Task: estimate the r²SCAN+D3(BJ) result for orthorhombic HfPtO4 in Cmmm (P2/m starting geometry).
Answer: energy relative to the I41md phase -18.63 meV atom⁻¹